Calculated properties

Formula & Symmetry & Case & Theory & Remark & Result \\
\hline
α-quartz SiO2 & P3221 & Ge on Si's site next to a vacancy of O, charge 0, atom: O with 1 Si at 1.61 Å and 1 Ge at 1.78 Å, 1.8 Å from the defect & PBEsol ΔSCF on r2SCAN geometries & such values missed their lab check & O 1s core-level shift (CLS) referenced to the ideal bulk crystal -0.79 eV \\
amorphous In-Ga-Zn oxide (In:Ga:Zn = 1:1:4) & - & O atom (of a hydroxyl; neighbours Zn at 2.01 Å (which has 4 O), In at 2.19 Å (6 O), Zn at 2.28 Å (5 O); H at 0.974 Å; 0.97 Å from the defect) at an O vacancy holding two H (charge +2; as one H on metal and a hydroxyl; the missing O was bonded to 2 Ga and 1 Zn; nearest metals Ga at 1.8 Å, Zn at 1.9 Å, Ga at 2.0 Å, Ga at 3.2 Å and Ga at 3.4 Å) & r2SCAN ΔSCF & a learned potential made the glass; without the cell's charged background, about 0.2 eV higher per unit of positive charge & O 1s core-level binding energy shift relative to the O average in the defect-free film 0.85 eV \\
low-density a-InGaZnO4 (ρ = 5.53 g/cm³) & - & O atom (neighbours Ga at 1.84 Å (which has 4 O), In at 2.10 Å (4 O), In at 2.14 Å (4 O); 3.48 Å from the defect) at an O vacancy (charge 0; the missing O was bonded to 3 In and 1 Zn; nearest metals In at 1.7 Å, Zn at 2.0 Å, In at 2.5 Å, In at 2.9 Å and In at 2.9 Å) & r2SCAN ΔSCF & not checked against measurements; a learned potential made the glass & O 1s core-level binding energy shift relative to the O average in the defect-free film 0.30 eV \\
β-Ga2O3 & C2/m & nitrogen-nitrogen pair (NO–NO), charge +2, on the O site with 3 Ga at 1.84 to 1.94 Å, atom: O with 4 Ga at 1.91 to 2.07 Å, 3.2 Å from the defect & r2SCAN ΔSCF & such values missed their lab check & O 1s BE shift referenced to the same crystallographic site in the pristine host 0.88 eV; O 1s binding energy minus its site-averaged value in the defect-free lattice 0.98 eV; O 1s initial-state CLS vs. the equivalent site in defect-free bulk 1.00 eV; final-state contribution to the O 1s core-level shift relative to the same site in the perfect crystal -0.12 eV \\
amorphous In-Ga-Zn oxide (In:Ga:Zn = 4:1:1) & - & O atom (of a hydroxyl; neighbours In at 2.12 Å (which has 6 O), In at 2.27 Å (4 O), In at 2.48 Å (6 O); H at 0.987 Å; 0.99 Å from the defect) at interstitial H (charge -1; as a hydroxyl; nearest metals In at 2.3 Å, Zn at 2.4 Å, In at 2.5 Å, Zn at 2.5 Å and In at 2.7 Å) & r2SCAN ΔSCF & a learned potential made the glass; it may ionize in a larger cell; metals trap two of the electrons, and in HSE06 such forms are almost never as stable as charge +1; without the cell's charged background, about 0.2 eV higher per unit of positive charge & O 1s core-level binding energy shift relative to the O average in the defect-free film 0.72 eV \\
amorphous In-Ga-Zn-O (In:Ga:Zn = 2:3:1) & - & O atom (of those within 4 Å) whose 1s level changes most at an O vacancy (charge 0) & LAK ΔSCF on r2SCAN geometries & not checked against measurements; a learned potential made the glass; some sites may ionize in a larger cell & avg. ΔBE(O 1s) (7 sites, vs. mean O BE of the defect-free film) -0.23 eV; lowest of 7 site-resolved oxygen 1s binding-energy shifts, with the oxygen mean in the defect-free film taken as zero -0.65 eV; shift in O 1s core-electron binding energy (ΔCEBE) from the O average of the film without defects, maximum of 7 sites 0.43 eV; site-to-site variation (1σ) in the O 1s core-level shift across 7 sites 0.41 eV \\
uncovered (111) face of copper & - & O atom (bonded to C, and to Cu of the surface) of intact adsorbed CF3COOH, adsorption density 1.14 nm⁻² & RPBE ΔSCF on r2SCAN+rVV10 geometries & not checked against measurements & O 1s CLS vs. C-bonded O in gas-phase CF3COOH (WF of the adsorbate-free surface added) -2.51 eV \\
amorphous In-Ga-Zn-O (In:Ga:Zn = 5:1:6) & - & O atom (neighbours Zn at 1.92 Å (which has 4 O), Zn at 1.99 Å (3 O), Zn at 2.09 Å (4 O); H at 2.29 Å; 1.69 Å from the defect) at an O vacancy holding one H (charge -1; as H on metal; the missing O was bonded to 1 In, 1 Ga and 2 Zn; nearest metals Zn at 1.9 Å, Ga at 1.9 Å, In at 2.2 Å, Zn at 2.3 Å and Zn at 3.4 Å) & LAK ΔSCF on r2SCAN geometries & not checked against measurements; a learned potential made the glass; it may ionize in a larger cell; metals trap two of the electrons, and in HSE06 such forms are almost never as stable as charge +1; without the cell's charged background, about 0.2 eV higher per unit of positive charge & O 1s core-level binding energy shift relative to the O average in the defect-free film -1.40 eV \\
amorphous In-Ga oxide (In:Ga = 1:1) & - & O atom (of a hydroxyl; neighbours Ga at 1.96 Å (which has 5 O), In at 2.09 Å (6 O); H at 1.008 Å; 1.01 Å from the defect) at interstitial H (charge +1; as a hydroxyl; nearest metals Ga at 2.5 Å, Ga at 2.7 Å, In at 2.7 Å, In at 2.7 Å and Ga at 2.8 Å) & HSE06 ΔSCF on r2SCAN geometries & a learned potential made the glass; without the cell's charged background, about 0.2 eV higher per unit of positive charge & O 1s core-level binding energy shift relative to the O average in the defect-free film 1.12 eV \\
uncovered (110) face of tungsten & - & O atom (bonded to Ru) of intact adsorbed RuO4, adsorption density 0.88 nm⁻² & RPBE ΔSCF on r2SCAN+rVV10 geometries & not checked against measurements; partly dissociated, with a bond stretched by over 18%; at best metastable, as a reacted form is lower; a charge-transfer final state, so the main line may lie higher & O 1s CLS vs. Ru-bonded O in gas-phase RuO4 (WF of the adsorbate-free surface added) -4.41 eV \\
alpha-Al2O3 & R-3c & vacancy-germanium pair (VAl–GeAl), charge -2, atom: O with 2 Al at 1.80 Å and 1 Ge at 1.85 Å, 1.9 Å from the defect & PBEsol ΔSCF on r2SCAN geometries & such values missed their lab check & O 1s core-level shift (CLS) referenced to the ideal bulk crystal -1.02 eV \\
amorphous In-Ga oxide (In:Ga = 1:2) & - & O atom (neighbours Ga at 1.80 Å (which has 4 O), Ga at 1.97 Å (5 O), In at 2.16 Å (6 O), In at 2.30 Å (5 O); 2.64 Å from the defect) at interstitial H (charge -1; as H on metal; nearest metals In at 1.9 Å, In at 1.9 Å, Ga at 2.7 Å, Ga at 2.8 Å and Ga at 3.3 Å) & HSE06 ΔSCF on r2SCAN geometries & not checked against measurements; a learned potential made the glass; usually not the lowest form at this charge; without the cell's charged background, about 0.2 eV higher per unit of positive charge & O 1s core-level binding energy shift relative to the O average in the defect-free film 0.50 eV \\
rutile GeO2 & P42/mnm & germanium-site tungsten (WGe), charge +2, atom: O with 1 W at 1.90 Å and 2 Ge at 1.95 to 1.98 Å, 1.9 Å from the defect & PBEsol ΔSCF on r2SCAN geometries & such values missed their lab check; less sure, as charge may have moved towards the hole & O 1s core-level shift (CLS) referenced to the ideal bulk crystal 0.97 eV \\
amorphous In-Ga-Zn-O (In:Ga:Zn = 5:1:3) & - & O atom (neighbours Zn at 1.86 Å (which has 3 O), Zn at 2.03 Å (5 O), In at 2.18 Å (6 O), In at 2.22 Å (6 O); 3.01 Å from the defect) at an O vacancy holding one H (charge +1; as H on metal; the missing O was bonded to 1 Ga and 2 Zn; nearest metals Ga at 1.9 Å, Zn at 2.0 Å, Zn at 2.3 Å, In at 3.0 Å and Ga at 3.4 Å) & r2SCAN ΔSCF & not checked against measurements; a learned potential made the glass; without the cell's charged background, about 0.2 eV higher per unit of positive charge & O 1s core-level binding energy shift relative to the O average in the defect-free film 0.29 eV \\
amorphous In-Ga-Zn-O (In:Ga:Zn = 2:1:1) & - & O atom (of a hydroxyl; neighbours In at 2.16 Å (which has 5 O), In at 2.22 Å (6 O); H at 0.980 Å; 0.98 Å from the defect) at interstitial H (charge +1; as a hydroxyl; nearest metals Zn at 2.5 Å, In at 2.6 Å, In at 2.7 Å, In at 2.9 Å and In at 3.2 Å) & HSE06 ΔSCF on r2SCAN geometries & a learned potential made the glass; without the cell's charged background, about 0.2 eV higher per unit of positive charge & O 1s core-level binding energy shift relative to the O average in the defect-free film 1.72 eV \\
amorphous In3GaZn2O8 capped with amorphous Al2O3 & - & O atom (bonded to 2 Al at 1.75 to 1.77 Å and 1 Ga at 2.17 Å; 4.9 Å from the defect's centre; 1.8 Å into the amorphous Al2O3 from the interface) at an O vacancy (charge 0; 2.8 Å into the amorphous In3GaZn2O8 from the interface) in a stack & r2SCAN ΔSCF on HSE06 geometries & atoms' shifts narrowly missed their lab check; one small model of the interface; includes a wider rearrangement of the stack; includes this model's interface dipole & O 1s binding energy shift relative to the average inside the defect-free amorphous In3GaZn2O8 0.86 eV \\